tetragonal W5Si3, at the r2SCAN equilibrium geometry
functional: r2SCAN with spin–orbit coupling + Boltzmann transport with a constant relaxation time
remark: the same calculation in r2SCAN missed its lab check on Hall coefficients for a constant mean free path; a component's sign depends on the scattering that is assumed
ordinary low-field Hall coefficient RH for B ∥ a at 295 K (negative for electrons): -3.07 ×10⁻¹⁰ m³/C
295 K low-field ordinary Hall coefficient (B along c, electrons negative, holes positive): 1.59 ×10⁻¹⁰ m³/C
direction-averaged initial slope dρ_H/dB of the ordinary Hall resistivity at 295 K (negative if electron-like): -1.51 ×10⁻¹⁰ m³/C

PbTa3S6 (P6_3/mcm, hexagonal), at the r2SCAN equilibrium geometry
functional: LAK + Boltzmann transport with a constant mean free path
remark: the same calculation in r2SCAN missed its lab check; so anisotropic that a polycrystal's value can lie far from the mean
ordinary low-field Hall coefficient RH for B ∥ a at 295 K (negative for electrons): 8.89 ×10⁻¹⁰ m³/C
295 K low-field ordinary Hall coefficient (B along c, electrons negative, holes positive): 16.4 ×10⁻¹⁰ m³/C
direction-averaged initial slope dρ_H/dB of the ordinary Hall resistivity at 295 K (negative if electron-like): 11.4 ×10⁻¹⁰ m³/C

TlCu2Se2 (I4/mmm), r2SCAN structure
functional: r2SCAN with spin–orbit coupling + Boltzmann transport with a constant relaxation time
remark: the same calculation in r2SCAN missed its lab check on Hall coefficients for a constant mean free path; so anisotropic that a polycrystal's value can lie far from the mean
ordinary low-field Hall coefficient RH for B ∥ a at 295 K (negative for electrons): 0.517 ×10⁻¹⁰ m³/C
295 K low-field ordinary Hall coefficient (B along c, electrons negative, holes positive): 1.92 ×10⁻¹⁰ m³/C
direction-averaged initial slope dρ_H/dB of the ordinary Hall resistivity at 295 K (negative if electron-like): 0.984 ×10⁻¹⁰ m³/C

Hg (P6/mmm, hexagonal), at the r2SCAN equilibrium geometry
functional: HSE06 + Boltzmann transport with a constant mean free path
remark: the same calculation in r2SCAN missed its lab check; the lattice has imaginary phonons at 295 K in one or more functionals
ordinary low-field Hall coefficient RH for B ∥ a at 295 K (negative for electrons): -11.2 ×10⁻¹⁰ m³/C
295 K low-field ordinary Hall coefficient (B along c, electrons negative, holes positive): -9.06 ×10⁻¹⁰ m³/C
direction-averaged initial slope dρ_H/dB of the ordinary Hall resistivity at 295 K (negative if electron-like): -10.5 ×10⁻¹⁰ m³/C

CuS2 (Pa-3, cubic), at the r2SCAN equilibrium geometry
functional: r2SCAN + Boltzmann transport with a constant mean free path
remark: this method missed its lab check
ordinary low-field Hall coefficient RH at 295 K (negative for electrons): 1.95 ×10⁻¹⁰ m³/C

Ca2N (R-3m, rhombohedral), at the r2SCAN equilibrium geometry
functional: LAK + Boltzmann transport with a constant mean free path
remark: the same calculation in r2SCAN missed its lab check; without dispersion, so weakly bound layers or chains may lie too far apart; so anisotropic that a polycrystal's value can lie far from the mean
ordinary low-field Hall coefficient RH for B ∥ a at 295 K (negative for electrons): -2.37 ×10⁻¹⁰ m³/C
295 K low-field ordinary Hall coefficient (B along c, electrons negative, holes positive): -4.45 ×10⁻¹⁰ m³/C
direction-averaged initial slope dρ_H/dB of the ordinary Hall resistivity at 295 K (negative if electron-like): -3.06 ×10⁻¹⁰ m³/C

Y5Al3C4 (P4/mbm, tetragonal), at the r2SCAN equilibrium geometry
functional: HSE06 + Boltzmann transport with a constant relaxation time
remark: the same calculation in r2SCAN missed its lab check on Hall coefficients for a constant mean free path
ordinary low-field Hall coefficient RH for B ∥ a at 295 K (negative for electrons): -5.63 ×10⁻¹⁰ m³/C
295 K low-field ordinary Hall coefficient (B along c, electrons negative, holes positive): -19.1 ×10⁻¹⁰ m³/C
direction-averaged initial slope dρ_H/dB of the ordinary Hall resistivity at 295 K (negative if electron-like): -10.1 ×10⁻¹⁰ m³/C

SrPtSb (P-6m2, hexagonal)
functional: PBEsol + Boltzmann transport with electron-phonon scattering
remark: the same calculation in r2SCAN missed its lab check on Hall coefficients for a constant mean free path; without dispersion, so weakly bound layers or chains may lie too far apart; so anisotropic that a polycrystal's value can lie far from the mean
ordinary low-field Hall coefficient RH for B ∥ a at 295 K (negative for electrons): 2.30 ×10⁻¹⁰ m³/C
295 K low-field ordinary Hall coefficient (B along c, electrons negative, holes positive): 5.78 ×10⁻¹⁰ m³/C
direction-averaged initial slope dρ_H/dB of the ordinary Hall resistivity at 295 K (negative if electron-like): 3.46 ×10⁻¹⁰ m³/C
phonon-limited Hall mobility at 295 K from direction-averaged transport coefficients: 13 cm²/(V s)

YMgZn (P-62m, hexagonal), at the r2SCAN equilibrium geometry
functional: r2SCAN with spin–orbit coupling + Boltzmann transport with a constant mean free path
remark: the same calculation in r2SCAN missed its lab check; so anisotropic that a polycrystal's value can lie far from the mean
ordinary low-field Hall coefficient RH for B ∥ a at 295 K (negative for electrons): 0.791 ×10⁻¹⁰ m³/C
295 K low-field ordinary Hall coefficient (B along c, electrons negative, holes positive): 11.2 ×10⁻¹⁰ m³/C
direction-averaged initial slope dρ_H/dB of the ordinary Hall resistivity at 295 K (negative if electron-like): 4.25 ×10⁻¹⁰ m³/C

Ni3Sn (Pmmn, orthorhombic), r²SCAN geometry, a < c < b setting
functional: LAK + Boltzmann transport with a constant mean free path
remark: the same calculation in r2SCAN missed its lab check; the mean Hall coefficient's sign depends on the scattering that is assumed
ordinary low-field Hall coefficient RH for B ∥ a at 295 K (negative for electrons): -0.233 ×10⁻¹⁰ m³/C
ordinary low-field Hall coefficient RH for B ∥ b at 295 K (negative for electrons): -1.87 ×10⁻¹⁰ m³/C
295 K low-field ordinary Hall coefficient (B along c, electrons negative, holes positive): 0.679 ×10⁻¹⁰ m³/C
direction-averaged initial slope dρ_H/dB of the ordinary Hall resistivity at 295 K (negative if electron-like): -0.473 ×10⁻¹⁰ m³/C

skutterudite-type NiSb3, at the r2SCAN equilibrium geometry
functional: HSE06 + Boltzmann transport with a constant mean free path
remark: the same calculation in r2SCAN missed its lab check
ordinary low-field Hall coefficient RH at 295 K (negative for electrons): -7.75 ×10⁻¹⁰ m³/C

LuCuSb2 (P4/nmm, tetragonal), at the r2SCAN equilibrium geometry
functional: HSE06 + Boltzmann transport with a constant mean free path
remark: the same calculation in r2SCAN missed its lab check; the mean Hall coefficient's sign depends on the scattering that is assumed; so anisotropic that a polycrystal's value can lie far from the mean
ordinary low-field Hall coefficient RH for B ∥ a at 295 K (negative for electrons): -0.740 ×10⁻¹⁰ m³/C
295 K low-field ordinary Hall coefficient (B along c, electrons negative, holes positive): 1.83 ×10⁻¹⁰ m³/C
direction-averaged initial slope dρ_H/dB of the ordinary Hall resistivity at 295 K (negative if electron-like): 0.118 ×10⁻¹⁰ m³/C

NiAs-type PtSb, at the r2SCAN equilibrium geometry
functional: r2SCAN + Boltzmann transport with a constant relaxation time
remark: this method missed its lab check on Hall coefficients for a constant mean free path
ordinary low-field Hall coefficient RH for B ∥ a at 295 K (negative for electrons): -0.053 ×10⁻¹⁰ m³/C
295 K low-field ordinary Hall coefficient (B along c, electrons negative, holes positive): -1.79 ×10⁻¹⁰ m³/C
direction-averaged initial slope dρ_H/dB of the ordinary Hall resistivity at 295 K (negative if electron-like): -0.632 ×10⁻¹⁰ m³/C

AlB2-type TiB2, at the r2SCAN equilibrium geometry
functional: HSE06 + Boltzmann transport with a constant relaxation time
remark: the same calculation in r2SCAN missed its lab check on Hall coefficients for a constant mean free path
ordinary low-field Hall coefficient RH for B ∥ a at 295 K (negative for electrons): -27.0 ×10⁻¹⁰ m³/C
295 K low-field ordinary Hall coefficient (B along c, electrons negative, holes positive): -17.8 ×10⁻¹⁰ m³/C
direction-averaged initial slope dρ_H/dB of the ordinary Hall resistivity at 295 K (negative if electron-like): -23.9 ×10⁻¹⁰ m³/C

SrPt3Al2 (P6/mmm, hexagonal), at the r2SCAN equilibrium geometry
functional: PBEsol + Boltzmann transport with a constant mean free path
remark: the same calculation in r2SCAN missed its lab check; so anisotropic that a polycrystal's value can lie far from the mean
ordinary low-field Hall coefficient RH for B ∥ a at 295 K (negative for electrons): 2.84 ×10⁻¹⁰ m³/C
295 K low-field ordinary Hall coefficient (B along c, electrons negative, holes positive): -7.92 ×10⁻¹⁰ m³/C
direction-averaged initial slope dρ_H/dB of the ordinary Hall resistivity at 295 K (negative if electron-like): -0.748 ×10⁻¹⁰ m³/C

hcp Re, at the r2SCAN equilibrium geometry
functional: PBEsol + Boltzmann transport with a constant mean free path
remark: the same calculation in r2SCAN missed its lab check; the lattice has imaginary phonons at 295 K in one or more functionals
ordinary low-field Hall coefficient RH for B ∥ a at 295 K (negative for electrons): 0.197 ×10⁻¹⁰ m³/C
295 K low-field ordinary Hall coefficient (B along c, electrons negative, holes positive): 1.06 ×10⁻¹⁰ m³/C
direction-averaged initial slope dρ_H/dB of the ordinary Hall resistivity at 295 K (negative if electron-like): 0.485 ×10⁻¹⁰ m³/C

HfCu2P2 (P-3m1, trigonal), at the r2SCAN equilibrium geometry
functional: r2SCAN + Boltzmann transport with a constant mean free path
remark: this method missed its lab check; the mean Hall coefficient's sign depends on the scattering that is assumed; the bands' parts of the mean Hall coefficient nearly cancel, so unequal scattering could change even its sign
ordinary low-field Hall coefficient RH for B ∥ a at 295 K (negative for electrons): -9.16 ×10⁻¹⁰ m³/C
295 K low-field ordinary Hall coefficient (B along c, electrons negative, holes positive): 11.8 ×10⁻¹⁰ m³/C
direction-averaged initial slope dρ_H/dB of the ordinary Hall resistivity at 295 K (negative if electron-like): -2.16 ×10⁻¹⁰ m³/C

gamma-TiCu, at the r2SCAN equilibrium geometry
functional: LAK + Boltzmann transport with a constant mean free path
remark: the same calculation in r2SCAN missed its lab check; a component's sign depends on the scattering that is assumed
ordinary low-field Hall coefficient RH for B ∥ a at 295 K (negative for electrons): 1.16 ×10⁻¹⁰ m³/C
295 K low-field ordinary Hall coefficient (B along c, electrons negative, holes positive): 0.643 ×10⁻¹⁰ m³/C
direction-averaged initial slope dρ_H/dB of the ordinary Hall resistivity at 295 K (negative if electron-like): 0.990 ×10⁻¹⁰ m³/C

SrAu5 (P6/mmm, hexagonal), at the r2SCAN equilibrium geometry
functional: LAK + Boltzmann transport with a constant mean free path
remark: the same calculation in r2SCAN missed its lab check
ordinary low-field Hall coefficient RH for B ∥ a at 295 K (negative for electrons): -1.96 ×10⁻¹⁰ m³/C
295 K low-field ordinary Hall coefficient (B along c, electrons negative, holes positive): -4.14 ×10⁻¹⁰ m³/C
direction-averaged initial slope dρ_H/dB of the ordinary Hall resistivity at 295 K (negative if electron-like): -2.69 ×10⁻¹⁰ m³/C

Ru5Si3 (Pbam), r2SCAN structure, axes c < a < b
functional: PBEsol + Boltzmann transport with a constant mean free path
remark: the same calculation in r2SCAN missed its lab check; the mean Hall coefficient's sign depends on the scattering that is assumed; so anisotropic that a polycrystal's value can lie far from the mean
ordinary low-field Hall coefficient RH for B ∥ a at 295 K (negative for electrons): 0.581 ×10⁻¹⁰ m³/C
ordinary low-field Hall coefficient RH for B ∥ b at 295 K (negative for electrons): 1.71 ×10⁻¹⁰ m³/C
295 K low-field ordinary Hall coefficient (B along c, electrons negative, holes positive): -1.04 ×10⁻¹⁰ m³/C
direction-averaged initial slope dρ_H/dB of the ordinary Hall resistivity at 295 K (negative if electron-like): 0.418 ×10⁻¹⁰ m³/C

YPdZn (Pnma, orthorhombic), geometry optimized at the r²SCAN level, axis convention b < a < c
functional: LAK + Boltzmann transport with a constant relaxation time
remark: the same calculation in r2SCAN missed its lab check on Hall coefficients for a constant mean free path; so anisotropic that a polycrystal's value can lie far from the mean
ordinary low-field Hall coefficient RH for B ∥ a at 295 K (negative for electrons): 2.01 ×10⁻¹⁰ m³/C
ordinary low-field Hall coefficient RH for B ∥ b at 295 K (negative for electrons): 4.21 ×10⁻¹⁰ m³/C
295 K low-field ordinary Hall coefficient (B along c, electrons negative, holes positive): 2.03 ×10⁻¹⁰ m³/C
direction-averaged initial slope dρ_H/dB of the ordinary Hall resistivity at 295 K (negative if electron-like): 2.75 ×10⁻¹⁰ m³/C

YRh3Si2 (P6/mmm, hexagonal), at the r2SCAN equilibrium geometry
functional: HSE06 + Boltzmann transport with a constant mean free path
remark: the same calculation in r2SCAN missed its lab check; so anisotropic that a polycrystal's value can lie far from the mean
ordinary low-field Hall coefficient RH for B ∥ a at 295 K (negative for electrons): 1.17 ×10⁻¹⁰ m³/C
295 K low-field ordinary Hall coefficient (B along c, electrons negative, holes positive): -13.7 ×10⁻¹⁰ m³/C
direction-averaged initial slope dρ_H/dB of the ordinary Hall resistivity at 295 K (negative if electron-like): -3.79 ×10⁻¹⁰ m³/C

YZnSn2 (P4/nmm), r2SCAN structure
functional: r2SCAN with spin–orbit coupling + Boltzmann transport with a constant mean free path
remark: the same calculation in r2SCAN missed its lab check
ordinary low-field Hall coefficient RH for B ∥ a at 295 K (negative for electrons): 3.64 ×10⁻¹⁰ m³/C
295 K low-field ordinary Hall coefficient (B along c, electrons negative, holes positive): 1.98 ×10⁻¹⁰ m³/C
direction-averaged initial slope dρ_H/dB of the ordinary Hall resistivity at 295 K (negative if electron-like): 3.08 ×10⁻¹⁰ m³/C

SnTaS2 (P6_3/mmc, hexagonal), at the r2SCAN equilibrium geometry
functional: r2SCAN with spin–orbit coupling + Boltzmann transport with a constant relaxation time
remark: the same calculation in r2SCAN missed its lab check on Hall coefficients for a constant mean free path; may not be converged; so anisotropic that a polycrystal's value can lie far from the mean
ordinary low-field Hall coefficient RH for B ∥ a at 295 K (negative for electrons): 2.43 ×10⁻¹⁰ m³/C
295 K low-field ordinary Hall coefficient (B along c, electrons negative, holes positive): -0.540 ×10⁻¹⁰ m³/C
direction-averaged initial slope dρ_H/dB of the ordinary Hall resistivity at 295 K (negative if electron-like): 1.44 ×10⁻¹⁰ m³/C